Calculated properties

[r2SCAN-D4//ωB97X-D3(BJ)] gas-phase electron-impact dissociative ionization CH3CF2CH3 + e⁻ → F⁺ + CH3CFCH3 + 2e⁻, parent molecule: 2,2-difluoropropane: thermochemical threshold Eth(0 K) = 22.55 eV
[CCSD(T)//ωB97X-D3(BJ)] gas-phase dissociative ionization e⁻ + Ni(CNMe) → Ni⁺ + CNMe + 2 e⁻, CNMe: methyl isocyanide (remark: not checked against measurements; a large triples correction): thermochemical threshold Eth(0 K) = 9.59 eV
[r2SCAN-D4//ωB97X-D3(BJ)] the gas-phase dissociative ionization e⁻ + AlCl(OSiMe3) → AlCl⁺ + OSiMe3 + 2 e⁻ (remark: not checked against measurements): thermochemical threshold Eth(0 K) = 12.79 eV
[ωB97M-V//ωB97X-D3(BJ)] gas-phase dissociative ionization e⁻ + Mo(MeCp)(CO)(NO) → Mo(MeCp)(NO) + CO⁺ + 2 e⁻ (remark: not checked against measurements; the double hybrid and the other functionals disagree; a ground state's spin is unsure): thermochemical threshold Eth(0 K) = 16.15 eV
[ωB97M-V//ωB97X-D3(BJ)] the gas-phase dissociative ionization e⁻ + Zn(OH)(hfac) → Zn(hfac)⁺ + OH + 2 e⁻, hfac: hexafluoroacetylacetonato (remark: not checked against measurements): thermochemical threshold Eth(0 K) = 11.92 eV
[PBE0-D3(BJ)//ωB97X-D3(BJ)] gas-phase dipolar dissociation e⁻ + MoCl2(CO) → MoCl2⁻ + CO⁺ + e⁻ (remark: not checked against measurements; a ground state's spin is unsure): thermochemical threshold Eth(0 K) = 12.81 eV
[ωB97M-V//ωB97X-D3(BJ)] reaction POF3(g) + e⁻ → POF2⁺(g) + F⁻(g) + e⁻ (remark: not checked against measurements): thermochemical threshold Eth(0 K) = 12.71 eV
[r2SCAN-D4//ωB97X-D3(BJ)] dissociative electron attachment to gas-phase AuCl producing Au⁻ and Cl (remark: not checked against measurements): thermochemical threshold Eth(0 K) = 0.78 eV
[r2SCAN-D4//ωB97X-D3(BJ)] gas-phase electron-impact dissociative ionization TeHCl + e⁻ → Cl⁺ + TeH + 2e⁻ (remark: not checked against measurements): thermochemical threshold Eth(0 K) = 15.52 eV
[B2GP-PLYP-D3(BJ)//ωB97X-D3(BJ)] electron-impact ion-pair formation of Re⁺ and I⁻ from gas-phase ReI (remark: not checked against measurements; a ground state's spin is unsure): thermochemical threshold Eth(0 K) = 6.89 eV
[ωB97M-V//ωB97X-D3(BJ)] the gas-phase dissociative ionization e⁻ + CoO(OH)2 → CoO(OH) + OH⁺ + 2 e⁻ (remark: not checked against measurements; the double hybrid and the other functionals disagree): thermochemical threshold Eth(0 K) = 15.04 eV
[ωB97M-V//ωB97X-D3(BJ)] gas-phase dissociative electron attachment e⁻ + Mn(MeCp)(CO) → Mn(MeCp)⁻ + CO (remark: not checked against measurements): thermochemical threshold Eth(0 K) = -0.08 eV
[r2SCAN-D4//ωB97X-D3(BJ)] the gas-phase dissociative ionization e⁻ + Mo(CO)5(PMe3) → Mo(CO)5⁺ + PMe3 + 2 e⁻ (remark: not checked against measurements): thermochemical threshold Eth(0 K) = 10.47 eV
[ωB97M-V//ωB97X-D3(BJ)] gas-phase electron-impact dissociative ionization MoOF2 + e⁻ → F⁺ + MoOF + 2e⁻ (remark: not checked against measurements): thermochemical threshold Eth(0 K) = 23.01 eV
[r2SCAN-D4//ωB97X-D3(BJ)] the gas-phase ion-pair formation e⁻ + SnCpCl3 → SnCl3⁻ + Cp⁺ + e⁻ (remark: not checked against measurements): thermochemical threshold Eth(0 K) = 6.20 eV
[r2SCAN-D4//ωB97X-D3(BJ)] gas-phase ion-pair formation e⁻ + SiMe3(nBu) → SiMe3⁻ + nBu⁺ (rearranged) + e⁻ (remark: not checked against measurements): thermochemical threshold Eth(0 K) = 9.87 eV